With r2SCAN+rVV10, we obtain for H5As3O10 (P-1) a shear modulus of 22 GPa and an E of 53 GPa. Calculations on Ca7HfB6O18 (R-3) with r2SCAN meta-GGA yield a shear modulus of 36 GPa and an E of 97 GPa. With r2SCAN+U, we obtain for V4SrO9 (P4/n) a shear modulus of 40 GPa and an E of 96 GPa. With DFT (PBEsol), we obtain for Ni2TlS2 (I4/mmm) a shear modulus of 20 GPa and an E of 54 GPa.